Calculated properties

rock-salt lead(II) selenide, O-on-Se substitution / HSE06 (remark: this method missed its lab check) / only stable charge: 0.00 e
wurtzite indium(III) nitride, Ba-on-In substitution / r2SCAN with HSE06 band edges (remark: a further charge may be stable; this method missed its lab check) / only stable charge: 0.00 e
GaAlSb$_2$ in No. 115, Pt at an interstitial site, atomically ordered alloy / r2SCAN+rVV10 with HSE06 band edges (remark: a lower state may be missing; a further charge may be stable) / only stable charge: 0.00 e
zinc-blende gallium antimonide in No. 216, Pt at an interstitial site / HSE06 (remark: a lower state may be missing; a further charge may be stable; this method missed its lab check) / only stable charge: 0.00 e
Al$_8$SbAs$_7$ in No. 216, P-on-Sb substitution, atomically ordered alloy / DD-RSH-CAM / only stable charge: 0.00 e
orthorhombic antimony triselenide, O-on-Se substitution, Wyckoff position 4c, coordinated by 3 Sb at an average distance of 2.76 Å / DD-RSH-CAM (remark: a lower state may be missing) / only stable charge: 0.00 e
α-bismuth(III) selenide, Y-on-Bi substitution / HSE06 (remark: this method missed its lab check) / only stable charge: 0.00 e